| formula | space group | case | theory | remark | result |
|---|---|---|---|---|---|
| the gas-phase protolysis Ti(CH3O)3I + CH3OH → Ti(CH3O)4 + HI | - | - | collision-limit rate theory on PW6B95-D3(BJ)//ωB97X-D3(BJ) | the same calculation in ωB97M-V missed its lab check on rates; no saddle was found, and the real rate may be far lower; a second search found a slower path, over a saddle | log10 of an upper bound on the rate constant in cm³ molecule⁻¹ s⁻¹ (100 °C, high-pressure limit) -14.0; log10 of an upper bound on the rate constant in cm³ molecule⁻¹ s⁻¹ (200 °C, high-pressure limit) -13.2; log10 of an upper bound on the rate constant in cm³ molecule⁻¹ s⁻¹ (300 °C, high-pressure limit) -12.7; log10 of an upper bound on the rate constant in cm³ molecule⁻¹ s⁻¹ (400 °C, high-pressure limit) -12.3 |
| Sn–O bond cleavage in Sn(OH)3-OSn(OH)3 (SnO2 cluster model) by HF2⁻ and NH4⁺ in aqueous solution | - | extra explicit H2O: 3, etchant: 1 mol/L, preassociated, pathway: metal binds incoming ligand first | r2SCAN-D4/SMD//B3LYP-D4 | this method missed its lab check; includes the metal's uptake of water; the metal may hold too few waters; forms with a further bridge, which can be much lower, were left out | Gibbs energy of the product complex relative to the separated reactants (25 °C) -138.9 kJ/mol |
| glassy InGaZnO4 | - | O atom (of a hydroxyl; neighbours In at 2.15 Å (which has 5 O), In at 2.20 Å (6 O); H at 0.983 Å; 0.98 Å from the defect) at an O vacancy holding two H (charge 0; as one H on metal and a hydroxyl; the missing O was bonded to 3 In; nearest metals In at 2.0 Å, In at 2.2 Å, In at 2.3 Å, Zn at 3.0 Å and In at 3.2 Å) | HSE06 ΔSCF on r2SCAN geometries | a learned potential made the glass; includes a lasting rearrangement of the glass | core-level O 1s binding-energy shift (relative to its element's mean in the defect-free film) 0.86 eV |
| a shorted capacitor of polar (Pca21) Hf0.5Zr0.5O2 (001) between V(110) electrodes | - | 8 cation planes thick, ordered alloy, bcc V strained to fit the film, abrupt single-domain model, polarization counted from cubic fluorite | RPBE on r2SCAN+rVV10 geometries | not checked against measurements | out-of-plane electric field in the film (negative if it opposes the polarization) -2.2 MV/cm |
| Ge at the Σ5 (310)[001] symmetric tilt grain boundary in fcc Ir | - | one solute atom per 0.94 nm² | RPBE | only its sign in r2SCAN was checked against measurements | Rice-Wang change in the work of separation per solute atom (negative if embrittling) (solute at its most stable site on either fracture surface) -1.69 eV |
| AlEt3 adsorbed on bare bixbyite Y2O3(111) | - | molecular adsorption, coverage 0.52 nm⁻² | RPBE-D3//r2SCAN+rVV10 | not checked against measurements; counts from the monomer, though the vapour can be largely dimers | adsorption energy (negative if bound) -2.81 eV |
| β-Si3N4(0001) with 6.0 × 10¹⁴ NH2/cm² and 6.0 × 10¹⁴ NH/cm² | - | etch step (*N)2SiF2 + HCl(g) + NH3(g) → (*N)SiClF2 + *NH + NH3(g) (HCl breaking the Si-N back bond, with NH3 as the proton's relay; once the site has reacted with 1 HF; the site also has a dative bond to *NH2), computational cell spanning 1.50 nm² in the surface plane | rev-vdW-DF2//r2SCAN+rVV10 | r2SCAN+rVV10 missed its lab check on barriers; a higher saddle may lie on the way; other bonds change too; the saddle covers only a later part of the step; the saddle covers only part of the step | reverse barrier (from an intermediate) 1.87 eV |
| the reaction Co(tmeda)Cl2(g) + 2 AlH3(N(CH3)3)(g) → Co(s) + 2 AlCl(g) + CH3N(CH3)CHCHN(CH3)CH3(g) + 2 N(CH3)3(g) + 4 H2(g) | - | tmeda: tetramethylethylenediamine | ωB97M-V with measured sublimation enthalpies | this method missed its lab check | reaction enthalpy at 298 K 3.33 eV |
| perovskite-type BaTiO3/BaZrO3 superlattice with (001) interfaces | - | 1 and 1 cation planes in turn, stress-free, space group Amm2, pseudocubic axes a ≤ b | PBEsol on r2SCAN+rVV10 geometries | this method missed its lab check | optical permittivity along a 5.11; optical permittivity along b 5.11; optical permittivity along c 5.37 |
| surface-hydroxylated α-Al2O3(0001) with bridge-bonded OH at an areal density of 15.3 nm⁻² | - | band of the C-C stretch of CH2 bonded to C and Ru (mixed with the umbrella of CH3 bonded to C; scissor of CH2 bonded to C and Ru; the higher in wavenumber of 2 such; one mode per cell) at the reacting site after the step Ru(dmbd)(CO)3 → Ru(dmbd)(CO)2* + CO (dmbd = 2,3-dimethylbutadiene), cell covering 1.4 square nanometres | rev-vdW-DF2 | not checked against measurements; the product may have lower forms | infrared intensity (per cell, field normal to the surface) 0.0 km/mol |
| H-terminated Ge(111) (one H per surface Ge atom) | - | etch step (*Ge)GeBr3 + HCl(g) → *GeH + GeBr3Cl(g) (HCl breaking the last Ge-Ge back bond), computational cell spanning 1.25 nm² in the surface plane | transition-state theory on r2SCAN+rVV10 | this method missed its lab check on barriers; a barrierless path may exist | log10 of the rate of crossing the barrier in s⁻¹ (from the gas at 1 Torr, per free site, 25 °C) -31.0; log10 of the rate of crossing the barrier in s⁻¹ (from the gas at 1 Torr, per free site, 250 °C) -16.4; log10 of the rate of crossing the barrier in s⁻¹ (from the gas at 1 Torr, per free site, 600 °C) -8.5; log10 of the rate constant of crossing the barrier in s⁻¹ (from the adsorbed state, 25 °C) -25.8; log10 of the rate constant of crossing the barrier in s⁻¹ (from the adsorbed state, 250 °C) -9.7 |
| amorphous In-Zn oxide (In:Zn = 1:5) | - | Zn atom (bonded to 4 O at 1.93 to 1.99 Å) (the lower in coupling of 2 such), defect-free, quenched sample 4 | HSE06 on r2SCAN geometries | such values missed their lab check; a learned potential made the glass | quadrupole coupling C_Q of ⁶⁷Zn -18.9 MHz |
| Al1 N1 | - | zinc-on-aluminum substitution next to a zinc-on-aluminum substitution, charge +1, spin 3/2, about Cs symmetry, nucleus: Al with 4 N at 1.88 to 1.89 Å, 3.73 Å from the atom with the most spin, mean of 2 alike | PBEsol on HSE06 geometries | - | quadrupole coupling eQVzz/h of ²⁷Al -2.11 MHz; net spin on the atom (in its Voronoi cell) 0.004 electrons |
| the gas-phase dissociation Te(OH)(OtBu) → Te(OH) + OtBu | - | - | B2GP-PLYP-D3(BJ)//ωB97X-D3(BJ) | not checked against measurements | bond dissociation energy at 0 K 2.51 eV |
| bare amorphous HfO2 | - | C atom (in C5H7O2; bonded to O and 2 C; one of 2 alike) of reacted acetylacetone (enol) (split into C5H7O2 (on Hf) and H (on O)), coverage 0.84 per nm² | r2SCAN on r2SCAN+rVV10 geometries | one small patch, and a learned potential made the glass; other products may be lower; less sure, as electrons probably drifted into a level that the hole pulls down | Bader charge of C (with the core hole, counting its charge) -0.39 e; adsorbate's gain of Bader electrons with the core hole (which overstates the charge transfer) 0.22 |
| TaN | P-62m | (11-20) surface, ε-phase structure, 15.6 Å slab, relaxed in the 1×1 cell, cut between atomic planes 1.58 Å apart, with N outermost on one side and Ta on the other, on the side cut with Ta outermost, for the outermost N atom | DFT-r2SCAN | may depend on the slab's thickness; r2SCAN probably overstates the clean faces' magnetism; the clean faces are a reconstruction, which may need heat to form | outward displacement from the bulk site 1.57 Å; lateral displacement from the bulk site 0.27 Å; Bader charge -1.65 e; shortest N-Ta distance 2.103 Å |
| WCl2Br2 + Br channel of gas-phase WCl2Br3 dissociation | - | - | CCSD(T)//ωB97X-D3(BJ) | not checked against measurements; some of this molecule's thresholds have a large triples correction | bond dissociation energy at 0 K 2.05 eV |
| amorphous HfO2 on amorphous In2O3 | - | added F atom (bonded to 2 In at 2.34 to 2.37 Å with an angle of 115°; 6.6 Å into the amorphous In2O3 from the interface) at an O vacancy with added 2 F (charge 0; 5.5 Å into the amorphous In2O3 from the interface) in a stack | DFT-HSE06 | one small model of the interface; includes a wider rearrangement of the stack | intrinsic-atomic-orbital (IAO) charge of F (ground state) -0.54 e |
| bare Pt(111) surface | - | ordered monolayer of the carboxylic acid C12H24O2 (R-COOH → RCOO* + ½ H2, R = undecyl), molecular coverage 5 nm⁻², 1 per periodic cell | optB88-vdW on rev-vdW-DF2 geometries | not checked against measurements | reaction energy per molecule (from the uncoated surface and the gas, negative if favourable) -1.52 eV |
| amorphous As2Se3 | - | reaction As-Se + HCl → As-Cl + H-Se of one molecule with one As-Se bond, at one 2.4 Å bond picked as typical, with the attacked As bonded to 3 Se, and the leaving Se to 1 Se and 1 As at an angle of 97° to the bond | PBE0-D3(BJ) on r2SCAN+rVV10 geometries | a learned potential made the glass | calculated gap of the cell at Γ (before the molecule comes) 2.72 eV; calculated gap of the cell at Γ (with the molecule beside it, before it reacts) 2.67 eV; calculated gap of the cell at Γ (in the product) 2.68 eV |
| Ag | Fm-3m, no. 225 | chlorine interstitial, ground-state configuration, Cl adjacent to 6 Ag | DFT-r2SCAN | - | vibrational energy ħω of Cl in the fixed host (lowest of three modes) 29 meV; vibrational energy ħω of Cl in the fixed host (middle of three modes) 29 meV; vibrational energy ħω of Cl in the fixed host (highest of three modes) 29 meV |
| B1 N1 | F-43m, no. 216 | titanium-on-boron substitution, charge -1, spin 1, about Td symmetry, nucleus: N with 4 B at 1.53 to 1.57 Å, 4.0 Å from the atom with the most spin, mean of 12 alike | DFT-HSE06 | - | principal ¹⁴N hyperfine value (smallest in size) 0.96 MHz; principal ¹⁴N hyperfine value (middle in size) 0.99 MHz; principal ¹⁴N hyperfine value (largest in size) 1.34 MHz; core-polarization part of the isotropic ¹⁴N hyperfine coupling -0.02 MHz |
| Si(100)-(2×1), with one F on each dimer atom | - | surface F atom (bonded to Si of the adsorbate; 0.1 Å below the adsorbate-free surface's top heavy atom) beside reacted trisilylamine (split into FH8NSi3 (with F from the slab, with no bond to the surface) and H (on Si)), coverage 0.85 per nm² | HSE06 ΔSCF on r2SCAN+rVV10 geometries | its lab check passed, but had no case like this; other products may be lower | core-level F 1s binding energy (from the vacuum level of the adsorbate-free surface, calibrated to one measured line) 691.84 eV |
| S adsorbed on W(110) | - | sulfur in the energetically favored site, area density 1.8 nm⁻² | RPBE on rescaled rev-vdW-DF2 geometries | the same calculation in rev-vdW-DF2 missed its lab check on pure metals | adsorption energy (S taken from gaseous H2S minus H2, negative if exothermic) -2.66 eV |